DFT results

crystal; space group; system; method; remark; result
CoGaGe; #129; -; DFT (r2SCAN); the magnetic order is undecided; "max. atomic moment 0.75 μB; Js 0.00 T; abs((N_↑ − N_↓)/(N_↑ + N_↓)) at EF 0.0 %; ferromagnetic stabilization energy relative to the lowest competing magnetic order -1 meV per magnetic atom"
Cd2IP; #122; -; the study of doping limits (r2SCAN+rVV10, against HSE06's band edges); -; "EC − EF at the n-type doping limit 0.22 eV; p-type pinning level E_pin − E_VBM 0.66 eV"
GaPt2Zn; #123; -; DFT (r2SCAN); -; "mass per unit volume 15.10 g cm⁻³; decomposition energy (negative if stable) 76 meV/atom; cohesive energy Ec 4.51 eV per atom; total density of states (TDOS) at EF 0.23 per eV per atom"
CeNi3; #166; -; DFT (r2SCAN); -; "mass per unit volume 9.27 g cm⁻³; decomposition energy (negative if stable) 0 meV/atom; cohesive energy Ec 4.81 eV per atom; total density of states (TDOS) at EF 1.04 per eV per atom"
MgRuSi; P4/nmm; -; DFT (r2SCAN); -; net magnetic moment μ 0.00 Bohr magnetons per atom
BN: monolayer hexagonal BN with 1 C and 1 O added, and 3 B removed, structure ea5308; -; -; PBEsol; -; energy relative to the starting structure -1.41 eV
GaLiO4Zn2; #7; compare: mixture; RPBE against the same mixture; -; ΔE_RPBE vs. competing-phase mixture 2 meV/atom
Cd2F6Hg; #139; -; r2SCAN+rVV10; -; "separation ΔE between the top valence band and the next lower band at the hole band edge 0.27 eV; smallest vertical gap to the next band up among states near the conduction band edge 2.92 eV; smallest separation ΔE_min to the next band for near-edge hole states 0.00 eV"